Computed values

Calculations on CsBiBr4 in P4/nbm, #125 with r2SCAN yield an electronic permittivity of 4.93.
With PBEsol, we obtain for perovskite-type Sc3InB a phonon-limited resistivity at 300 K along the best direction of 99.85 μΩ cm, a ratio of the highest to the lowest resistivity by direction of 1.00, a phonon-limited resistivity at 77 K by Ziman's formula of 13.48 μΩ cm, a rise of the phonon-limited resistivity with temperature at 300 K of 0.40 % per K, a Drude lifetime of the electrons at 300 K of 7.2 fs and a plasma energy in PBEsol of 2.61 eV.
With r²SCAN+rVV10, we obtain for CoAl3Te in P4/nmm, #129 a highest plasma frequency of any direction of 4.09 eV and a difference between the highest and the lowest plasma frequency of 2.74 eV.
Calculations on Th2PaPt4 in I-42d, #122 with r2SCAN yield a volume of 23.0 Å³/atom.
Calculations on tetragonal Rb2KInF6 with r2SCAN yield a static dielectric constant of 7.7.
With r²SCAN, of the electrons alone, at long wavelengths, we obtain for CaZn2P2 in P-3m1, #164 a refractive index of 3.107 and a birefringence of 0.071.
With r2SCAN, we obtain for CuBSe2 in P-4m2, #115 (temperature: 300, carriers: holes, doping: 19) a static permittivity, as AMSET was given it of 11.5, a polar phonon's effective energy of 48 meV and a longitudinal modulus, as AMSET was given it of 164 GPa.
With r²SCAN+rVV10, we obtain for TlYSe2 in R3m a density of 6.52 g/cm³, an energy above competing phases of 20 meV/atom and a cohesive energy of 4.61 eV/atom. Measurements on TlYSe2 (monoclinic) find a density of 6.34 g/cm³ (X-ray).
Calculations on BaSrPt2 in P-6m2, #187 with r²SCAN+rVV10 yield a density of 8.96 g/cm³, an energy above competing phases of 16 meV/atom, a cohesive energy of 4.94 eV/atom and a states at Fermi level of 0.23 per eV per atom.
Calculations on BaPt4Sb12 in Im-3 with PBEsol, Reuss's bound at 300 K yield a Reuss bulk modulus at 300 K by PBEsol of 82.1 GPa.
With rev-vdW-DF2, we obtain for Tl2SnP2S6 in P-3, #147 a volume of 24.5 Å³/atom.
With r²SCAN+rVV10, we obtain for AgAuF4 in I4/mcm, #140 a magnetic moment of 0.00 μB/atom.
With r²SCAN+rVV10, we obtain for orthorhombic perovskite BaZrS3 a density-of-states mass of the electrons of 0.52 mₑ, an electron mass in the lightest direction of 0.26 mₑ, an electron mass in the heaviest direction of 0.58 mₑ, an electrons' distance to the next band at their edge of 0.07 eV, a density-of-states mass of the holes of 3.42 mₑ and a hole mass in the lightest direction of 1.52 mₑ.
With r²SCAN+rVV10, we obtain for CsRbSn2Bi2 in P-6m2, #187 a density of 5.84 g/cm³, an energy above competing phases of 8 meV/atom, a cohesive energy of 2.63 eV/atom and a states at Fermi level of 0.01 per eV per atom.
Calculations on Li3AuS2 in Ibam, #72 with r²SCAN+rVV10 yield a density of 4.64 g/cm³, an energy above competing phases of -4 meV/atom and a cohesive energy of 3.63 eV/atom.
Calculations on Ca2TlPb in Fm-3m with PBE yield a volume of 30.4 Å³/atom.
Calculations on NiAs-type PtSb in P6_3/mmc, #194 with r2SCAN yield a magnetic moment of 0.00 μB/atom.
Calculations on a Sc2NiAs(001) slab in Amm2, #38 (non-spin-polarized) with r2SCAN yield a surface energy of 1.23 J/m2.
With r2SCAN, we obtain for Cs2BiH in Pnma, #62 a density of 4.48 g/cm³ and an energy above competing phases of -16 meV/atom.
With r2SCAN, we obtain for ThNbN3 in R3c, #161 (remark: without LO-TO splitting) a highest zone-center phonon of 866 cm-1.
With r²SCAN+rVV10, we obtain for La2ReO5(CN) in Pm, #6 a formation energy of -2.15 eV/atom.
Calculations on Nb3Pd in Pm-3n, #223 with r2SCAN yield a volume of 17.3 Å³/atom.
With HSE06, we obtain for Cs2MgHfO4 in I-4, #82 a computed least direct gap of 5.16 eV.
Calculations on LaAgAl3 in I4mm, #107 with r2SCAN yield a resistivity at 300 K of 18.3 μΩ cm.
With G0W0 with spin-orbit coupling, we obtain for vacancy-ordered double perovskite K2PdCl6 a computed band gap of 3.26 eV.
Calculations on Na2PdSb2 in Cmcm with HSE06 yield a computed least direct gap of 0.62 eV and a computed band gap with spin-orbit coupling of 0.61 eV.
Calculations on HgZn3O4 in C2, #5 with r²SCAN+rVV10 yield a density of 7.46 g/cm³, an energy above competing phases of 52 meV/atom and a cohesive energy of 3.46 eV/atom.
With r2SCAN, we obtain for Mg6PdAl2 in P-62m a magnetic moment of 0.00 μB/atom.
With HSE06, we obtain for Bi2S3 in R-3m, #166 a computed least direct gap of 1.29 eV. In the lab, Bi2S3 (Pnma) shows a smallest direct gap of 1.7 eV (electrodeposited film).
Calculations on Ca2Hg in Pnma, #62 with r2SCAN yield a volume of 31.2 Å³/atom.
Calculations on PtCuSn2 in P-3m1, #164 with PBEsol yield a resistivity at 300 K of a square wire 8 nm wide of 20.8 μΩ cm.
With r2SCAN, we obtain for Li3HgCd2Sb3 in I-4m2, #119 a density of 6.01 g/cm³, an energy above competing phases of 9 meV/atom and a cohesive energy of 2.09 eV/atom.